First-principles data

At the HSE06 level, TlTiOSe in Pmm2 (remark: doubtful: the k-mesh, or the interpolation on it, may be too coarse) shows a largest atomic spin magnetic moment of 0.422 μ_B. At the PET-OMAD-S (machine-learned potential) level, Ag3Cu3Sn2 in Pm (-1.5% biaxial strain in the (001) plane) shows a volume per atom of 15.9 Å^3/atom. At the r2SCAN level, MnCo2 in P-3m1 (+2% axial strain in the [1-100] direction) shows a mean density of states in a window of roughly ±0.2 eV centred on EF of 1.522 states/eV per atom and an average band velocity magnitude at EF of 2.894 10⁵ m/s. At the PW91 level, Sr2AlNbO6 in P4/mmm (remark: doubtful: it includes the strain energy of another functional's geometry) shows a formation energy of -2.99 eV atom⁻¹. According to MACE-MPA-0 (machine-learned potential), Ag2InScO4 in P-3m1 has a volume per atom of 14.9 Å^3/atom. At the PBE level, HgCd2S2Se in P3m1 shows a calculated density of 5.698 g cm⁻³, an average nearest-neighbour interatomic distance of 2.600 Å, a unit cell dimension a of 4.272 Å, a unit cell dimension c of 10.48 Å and an average distance from the Hg site to its 4 nearest neighbors of 2.652 Å. At the PBE level, alpha-bismuth iron oxide (under an applied pressure of 7.5 GPa) shows a largest atomic spin magnetic moment of 3.627 μ_B. Measurements on BiFeO3 (R3c) at ambient pressure find an ordered moment of 3.8 μB (for Fe, approximate). At the PBE level, M'-type yttrium orthotantalate shows a shortest center-to-vertex distance in the Ta coordination polyhedron of 1.886 Å and a maximum first-shell bond length around tantalum of 2.212 Å. At the r2SCAN+rVV10 level, Ti2ZnSn in Pmmm shows a formation energy of -0.30 eV atom⁻¹. According to PBEsol, carborundum (SiC) in P3m1 has a calculated band gap of 0.00 eV. In experiments on SiC (α, P63mc), the band gap is 3.0 eV (300 K, indirect). At the r2SCAN level, La2RuAlO6 in P4/mmm shows a volume per atom of 11.6 Å^3/atom. According to LDA, LaAgPbSb in P4/nmm has a mean density of states in a window of roughly ±0.2 eV centred on EF of 0.514 states/eV per atom. At the r2SCAN+D3(BJ) level, Ga3As2Sb in P2/m shows a mean density of states in a window of roughly ±0.4 eV centred on EF of 0.451 states/eV per atom. At the PET-MAD-S 1.6+D3(BJ) (machine-learned potential) level, In2AlP2Sb in Imm2 (+2% axial strain in the [001] direction) shows an elastic strain energy of 1.625 meV per atom and an applied uniaxial stress (σ > 0 for tension) of 1.030 GPa. At the HSE06 level, HfTiO4 in P21212 shows a calculated smallest valence-to-conduction band gap at the same k-point of 4.298 eV. According to PBEsol, CaPbTi2O6 in Pmm2 (remark: doubtful) has a CBM effective mass of 0.81 m_0. According to PBEsol, cadmium indium selenide (CdIn2Se4) in I-42m (biaxially strained by +1.2% in the (001) plane) has a calculated smallest valence-to-conduction band gap at the same k-point of 0.665 eV. Experimentally, unstrained CdIn2Se4 (pseudocubic, P-42m) has a smallest direct gap of 1.72 eV (300 K, optical). At the r2SCAN level, Bi2FeGaO6 in R3 shows a largest atomic spin magnetic moment of 4.079 μ_B. According to LDA, BiVTe4 in Pmn21 has a mean density of states in a window of roughly ±0.4 eV centred on EF of 0.630 states/eV per atom, a spin polarization around the Fermi energy of 38.75 % and a largest atomic spin magnetic moment of 1.287 μ_B. According to CHGNet 0.3.0 (machine-learned potential), InBiNi2O6 in R3 has a Voigt–Reuss–Hill shear modulus of 36.44 GPa, a Hill Young's modulus EH of 96.44 GPa, a single-crystal elastic constant C11 of 161.1 GPa, a single-crystal elastic constant C12 of 90.20 GPa, a single-crystal elastic constant C13 of 66.00 GPa and a single-crystal elastic constant C33 of 96.22 GPa. According to PBEsol+U, MgHgZnTe3 in Imm2 (-2% axial strain in the [010] direction) has a calculated smallest valence-to-conduction band gap at the same k-point of 0.678 eV. According to SCAN, InAlAsSb in Pmm2 (+1.2% uniaxial strain along [001]) has a calculated smallest valence-to-conduction band gap at the same k-point of 0.356 eV. According to MACE-MPA-0 (machine-learned potential), MnZnTe2 in P-6m2 has a B0 of 39 GPa. At the PBEsol level, an ultrathin sheet of ScBiTa2O4S4 (remark: doubtful) shows an E_vac − E_VBM of 5.44 eV.